With r2SCAN, we obtain for TiTaNi₆ [P6̄m2] a shear modulus of 98 GPa and a Young's modulus of 258 GPa.